Calculated properties

compound, symmetry, case, method, remark, substitution energy E_sub [eV]
monoclinic Al7Ag5, Pm, "Au-on-Ag substitution (Au_Ag) (site 4 of 5), 1/10 substitution", HSE06 hybrid DFT, doubtful: it includes the strain energy of another functional's geometry, -0.64
α-molybdenum diboride, -, "Se-on-B substitution (Se_B), 1/16 substitution", HSE06 hybrid DFT, -, 5.89
orthorhombic HfInAgS4, Imma, "Pb-on-In substitution (Pb_In), 1/4 substitution", r2SCAN meta-GGA, -, 1.26
L21 AlCu2Ti, -, "Zn-on-Ti substitution (Zn_Ti), 1/8 substitution", r²SCAN+SOC, -, 1.06
tetragonal AuBa2, I4/mmm, "La-on-Ba substitution (La_Ba), 1/18 substitution", SOGGA, doubtful: it includes the strain energy of another functional's geometry, 0.27
tetragonal Nb4N5, I4/m, "P-on-N substitution (P_N) (5-fold site), 1/20 substitution", HSE06 hybrid DFT, -, 2.96
CdI2-type hafnium ditelluride, -, "Cd-on-Hf substitution (Cd_Hf), 1/9 substitution", r2SCAN meta-GGA, doubtful: it includes the strain energy of another functional's geometry, 3.05
tetragonal ordered Cd0.25Hg0.75Se, I-42m, "Ga-on-Cd substitution (Ga_Cd), 1/4 substitution", DFT-LDA, doubtful: it includes the strain energy of another functional's geometry, 0.16